Computed values

Task: estimate the DFT (r2SCAN) result for InZnPtRh (F4̄3m).
Answer: Fermi-level DOS projected onto Rh 4d orbitals (per eV per Rh atom) 1.04, Fermi-level DOS projected onto Pt 5d orbitals (per eV per Pt atom) 0.43, Fermi-level DOS projected onto Zn 3d orbitals (per eV per Zn atom) 0.007, Fermi-level DOS projected onto In 5s orbitals (per eV per In atom) 0.038 and Fermi-level DOS projected onto In 5p orbitals (per eV per In atom) 0.42

Q: What does DFT (r2SCAN) give for Sr2Rh4IrSn3 (P-4m2)?
A: The calculated electronic band gap E_g with SOC included is 0.00 eV.